DFT results

Q: What does HISS give for a (001)-oriented orthorhombic Mg5TiIr6 surface (No. 71) (13.0 Å film)?
A: The calculated band gap is 0.00 eV.

Q: What does optPBE-vdW give for a neutral nitrogen interstitial in rhombohedral Rh3Cu5 (No. 166) (32-atom cell)?
A: The density of states within about 0.4 eV of the Fermi level is 0.788 states/eV per atom.

Task: estimate the N12-SX result for the (010) surface of MgAg2SiSSe3 (Cm) (16.2 Å film).
Answer: electron affinity 3.80 eV

Q: What does LDA give for a (100)-oriented monoclinic AlB2P2As surface (No. 5) (10.3 Å film)?
A: The electron affinity is 4.40 eV.

Q: What does rVV10 give for a neutral tellurium vacancy (site 1 of 3) in trigonal Hf2TiTe6 (No. 164) (36-atom cell)?
A: The density of states within about 0.4 eV of the Fermi level is 0.482 states/eV per atom.

Task: estimate the BEEF-vdW result for the (11-20) surface of Hf4C2AsS (P-6m2) (6.7 Å film).
Answer: work function 4.01 eV

Q: What does evGW@r2SCAN give for trigonal TlGeSbBr6 (No. 149)?
A: The calculated widest gap near the Fermi level is 3.534 eV and the calculated gap between filled and empty levels is 3.534 eV.

Task: estimate the r2SCAN-L result for W substituting for Ti (site 3 of 3) in Ti5RhPd4 (P4/mmm) (1 in 20).
Answer: density of states within about 0.4 eV of the Fermi level 1.163 states/eV per atom

Task: estimate the r²SCAN result for the (110) surface of RhCo2Ni2Al5 (P4/mmm) (4.0 Å film).
Answer: density of states within about 0.2 eV of the Fermi level 0.498 states/eV per atom, spin polarisation near the Fermi level 5.00 % and largest spin moment on one atom 1.592 μB

Task: estimate the HSE06 result for tetragonal Ca4Fe4P4C3N (No. 107).
Answer: net moment 0.37 μB/atom

Q: What does MS1 give for a manganese dopant on a hafnium site (next to 6 Au and 4 Rh) in tetragonal Hf2RhAu3 (No. 99) (1 in 8)?
A: The density of states within about 0.4 eV of the Fermi level is 0.451 states/eV per atom, the spin polarisation near the Fermi level is 8.31 %, the net spin moment of the cell is 4.436 μB and the largest spin moment on one atom is 4.140 μB.

Q: What does HSE06 give for a (11-20)-oriented trigonal Zr4Sb2AsP surface (No. 164) (5.7 Å film) (remark: doubtful: it includes the strain energy of another functional's geometry)?
A: The surface energy is 1.53 J/m2.

Task: estimate the PBEsol result for rhombohedral Pt4Ni3 (No. 146).
Answer: density of states within about 0.4 eV of the Fermi level 1.485 states/eV per atom, spin polarisation near the Fermi level -36.52 % and largest spin moment on one atom 0.735 μB

Q: What does r²SCAN give for a (010)-oriented monoclinic Cd2HgTe3 surface (No. 9) (20.7 Å film)?
A: The calculated band gap is 1.01 eV.

Q: What does r²SCAN give for Cd substituting for Mg (site 2 of 3) in SrMg9Y2 (C2/m) (1 in 27)?
A: The density of states within about 0.4 eV of the Fermi level is 0.730 states/eV per atom.

Task: estimate the BLYP result for a (010)-oriented orthorhombic Ru3Ga2Al surface (No. 65) (6.3 Å film).
Answer: density of states within about 0.2 eV of the Fermi level 1.004 states/eV per atom

Task: estimate the HSE06 result for a (110)-oriented tetragonal Ba3ZnN2O surface (No. 123) (11.5 Å film).
Answer: ionization energy 2.74 eV

Q: What does PBEsol+SOC give for the (10-10) surface of Fe3As (P63/mmc) (4.3 Å film)?
A: The surface energy is 1.15 J/m2.

Q: What does HSE06 give for Cs4AgBr3 (Cmmm)?
A: The lattice constant a is 10.57 Å, the lattice constant b is 14.90 Å, the lattice constant c is 5.256 Å, the density is 3.526 g/cm³, the mean distance to the nearest neighbour is 3.691 Å and the mean distance from Ag to its 6 nearest neighbours is 3.798 Å.

Q: What does MS0 give for a two-dimensional structure of tetragonal Hf3Se2 (No. 139) (3 layers) (remark: doubtful)?
A: The work function is 3.90 eV.

Q: What does HSE06 give for a neutral Ag-on-Ir antisite in MgIrAgIn (F-43m) (32-atom cell)?
A: The density of states within about 0.4 eV of the Fermi level is 0.315 states/eV per atom.

Q: What does LDA give for rhombohedral K3TiCl6 (No. 148) (remark: doubtful: it includes the strain energy of another functional's geometry)?
A: The energy of formation is -1.99 eV/atom.

Q: What does HSE12s give for YFe2BSi (I4mm)?
A: The density of states within about 0.4 eV of the Fermi level is 0.379 states/eV per atom, the spin polarisation near the Fermi level is -31.52 % and the largest spin moment on one atom is 3.305 μB.

Q: What does r2SCAN+SOC give for Ir2PdSi2 (P4/mbm)?
A: The density of states within about 0.4 eV of the Fermi level is 0.328 states/eV per atom.